Simulation summary

| Compound | System | Method | Remark | C_Q (e²qQ/h) of ⁶⁷Zn [MHz] |
|---|---|---|---|---|
| reduced-density amorphous InGaZnO4 (ρ = 5.24 g cm⁻³) | Zn atom (bonded to 4 O at 1.91 to 2.09 Å), no defects, quench #8 | LAK on r²SCAN geometries | such values missed their lab check; a learned potential made the glass | 25.3 |